DFT results

[DFT-r2SCAN] amorphous InGaZnO4 (a-InGaZnO4), O atom (bonded to 1 In, 1 Ga and 2 Zn; 3.32 Å from the defect) at an O vacancy (charge 0; the missing O was bonded to 1 In and 3 Zn; nearest metals Zn at 1.6 Å, In at 1.7 Å, Zn at 1.8 Å, Zn at 2.8 Å and Zn at 3.3 Å) (remark: not checked against measurements; a learned potential made the glass; includes a lasting rearrangement of the glass; with the core hole its sign may differ): initial-state ΔBE(O 1s) vs. the O mean in the defect-free film = 0.26 eV, initial-state oxygen 1s core-electron binding energy minus that of the same atom without the defect = 0.23 eV